GeCl4 adsorbed on H-terminated Si(100)-(2×1) with one H per dimer atom, coverage 0.85 per nm², reacted: split into GeCl3 (on Si) and Cl (on Si), 1 Ge-Cl bond opened / HSE06-D3//r²SCAN+rVV10 (remark: not checked against measurements; other products may be lower) / reactive adsorption energy E_ads vs. gas-phase adsorbate (more negative = stronger binding): -1.00 eV
GeCl4 adsorbed on bare α-Al2O3(0001), coverage 0.73 per nm², reacted: split into GeCl3 (on Al and O) and Cl (on Al), 1 Ge-Cl bond opened / RPBE-D3//r²SCAN+rVV10 (remark: not checked against measurements; other products may be lower) / reactive adsorption energy E_ads vs. gas-phase adsorbate (more negative = stronger binding): -1.78 eV
atomic H adsorbed on amorphous SiO2 with 4.1 Si-CH3 per nm², coverage 0.69 per nm², reacted: CH4 (with CH3 from the surface, unbound) / ωB97M-V//r²SCAN+rVV10 (remark: not checked against measurements; one small patch, and a learned potential made the glass; other products may be lower) / reactive adsorption energy E_ads vs. gas-phase adsorbate (more negative = stronger binding): -0.64 eV
GaMe3 adsorbed on amorphous InGaZnO4 with 6.9 OH per nm², coverage 0.86 per nm², reacted: split into GaC2H6 (on O) and CH3 (on Ga), 1 Ga-C bond opened / r²SCAN+rVV10 (remark: not checked against measurements; one small patch, and a learned potential made the glass; the surface is metastable, as it has a lower form; other products may be lower) / reactive adsorption energy E_ads vs. gas-phase adsorbate (more negative = stronger binding): -1.98 eV
HCOOH adsorbed on the hydrogen-terminated Si0.5Ge0.5(100) surface with a (2×1) dimer reconstruction and a single H on each dimer atom, coverage 0.82 per nm², reacted: CH3O2 (with H from the surface, on Si) / r²SCAN+rVV10 (remark: not checked against measurements; one random arrangement of the alloy; other products may be lower) / reactive adsorption energy E_ads vs. gas-phase adsorbate (more negative = stronger binding): -1.10 eV
SiH3(NEt2) adsorbed on Ir(111), with a quarter layer of O in fcc hollows (2×2), coverage 0.98 per nm², reacted: split into SiC4H11N (on Ir and O), OH (with O from the surface, unbound) and H (on Ir), 2 Si-H bonds opened / rev-vdW-DF2 (remark: not checked against measurements; other products may be lower) / reactive adsorption energy E_ads vs. gas-phase adsorbate (more negative = stronger binding): -4.20 eV
EtOH adsorbed on bare monoclinic HfO2(001), coverage 0.95 per nm², reacted: split into C2H5O (on Hf) and H (on O), 1 O-H bond opened / rev-vdW-DF2//r²SCAN+rVV10 (remark: the surface is metastable, as it has a lower form; other products may be lower) / reactive adsorption energy E_ads vs. gas-phase adsorbate (more negative = stronger binding): -2.41 eV
β-Si3N4(0001) surface bearing 6.0 NH2 and 6.0 NH per nm², with adsorbed CH2, coverage 0.67 per nm², reacted: CH3 (with H from the surface, on N) / r²SCAN+rVV10 (remark: not checked against measurements; other products may be lower) / reactive adsorption energy E_ads vs. gas-phase adsorbate (more negative = stronger binding): -3.92 eV
AlMe3 adsorbed on Ge(100)-(2×1), with one OH and one H on each dimer, and every OH on the same side of the row, coverage 0.78 per nm², reacted: split into AlC2H7O (with OH from the surface, on O) and CH3 (on Ge), 1 Al-C bond opened / r²SCAN+rVV10 (remark: not checked against measurements; counts from the monomer, though the vapour can be largely dimers; other products may be lower) / reactive adsorption energy E_ads vs. gas-phase adsorbate (more negative = stronger binding): -2.70 eV
HI on an initially clean (100) surface of TiN, coverage 0.86 per nm², reacted: split into I (on Ti) and H (on Ti), 1 I-H bond opened / rev-vdW-DF2 (remark: the same calculation in r2SCAN+rVV10 missed its lab check; other products may be lower) / reactive adsorption energy E_ads vs. gas-phase adsorbate (more negative = stronger binding): -1.53 eV
HCl/r-TiO2(110) (clean), coverage 0.87 per nm², reacted: split into Cl (on Ti) and H (on O), 1 Cl-H bond opened / r²SCAN+rVV10 (remark: not checked against measurements; depends on the slab's thickness) / reactive adsorption energy E_ads vs. gas-phase adsorbate (more negative = stronger binding): -1.54 eV
Zr(NMe2)4 adsorbed on hydroxylated rutile SnO2(110), with 4.7 terminal OH and 4.7 bridging OH per nm², coverage 0.78 per nm², reacted: ZrC8H26N4 (with H2 from the surface, on O) / RPBE-D3//r²SCAN+rVV10 (remark: not checked against measurements; depends on the slab's thickness; other products may be lower) / reactive adsorption energy E_ads vs. gas-phase adsorbate (more negative = stronger binding): -3.25 eV